[PBEsol+DMFT] FeGa2Al6, (10-10) film, about 12 Å thick (on the ordered crystal's own axes), with In for the outermost Al: largest paramagnetic-state d-shell local moment at long times = 0.427 Bohr magnetons, max. d-shell μ_inst = 1.668 Bohr magnetons, mass enhancement factor = 1.432
[PET-MAD-S 1.6 (machine-learned potential)] indium sulfide (In5S7) [#12]: B_0 = 42 GPa
[SG4] hexagonal MoSi2, Al dopant on a Mo site (Al_Mo), 1 in 9: calculated E_gap (HOMO-LUMO) = 0.000 eV
[r²SCAN] cesium tin bismuth antimonide (Cs6Sn2Bi5Sb) [#1]: formation energy per atom = -0.45 eV/atom